Calculations on ordered InP$_{0.2}$Sb$_{0.8}$ [I$\bar{4}$] with GGA-PBEsol yield a theoretical electronic band gap of 0.0 eV.
With HSE06, we obtain for CsK$_{4}$CuO$_{2}$S [P4/mmm] a formation energy of -1.1 eV/atom.